DFT results

Sr8Bi4OF2 in I4/mmm, Ge substituting for Bi (14-fold site), 1 in 8 | HSE06 (remark: doubtful: a missing or small moment may come from starting with too little spin, or none) | computed width of the largest electronic gap close to EF 1.139 eV | net spin magnetic moment per cell 0.000 μB | largest local magnetic moment (spin contribution) 0.000 μB